Simulation summary

- Cu2CoSiTe4 (space group I-42m, no. 121): DFT (r2SCAN) (remark: not the ground state) net moment 0.36 μB/atom
- Cs2Mn4Zn2O7 (space group P42/mnm, no. 136): DFT (r2SCAN) net moment 0.00 μB/atom
- MnFe2Co4Ni5 (space group Pmmm, no. 47): AM05 net moment 1.37 μB/atom
- CrI2 (space group P21, no. 4), +4.5% biaxial strain parallel to (010), zero out-of-plane strain: PBE+D3(BJ) net moment 0.00 μB/atom